At the HSE06 ΔSCF on r2SCAN+rVV10 geometries level, a surface O atom (bonded to 3 Hf, and to S of the adsorbate; 0.2 Å below the adsorbate-free surface's top heavy atom) beside reacted SF4 (split into F3S (on Hf and O) and F (on Hf)) on bare (-111) surface of monoclinic HfO2 (at a coverage of 0.76/nm²) (remark: its lab check passed, but had no case like this; other products may be lower) shows a BE(O 1s) relative to E_vac of the surface prior to adsorption (single-line experimental calibration) of 538.71 eV and an oxygen 1s core-electron binding energy shift (ΔCEBE) from the same level in the substrate of 3.23 eV.